compound & symmetry & theory & energy relative to the P63/mmc (form 1) structure [meV/atom] \\
\hline
hexagonal NbN & P6_3mc & MACE-MPA-0 (machine-learned potential) & 225.0 \\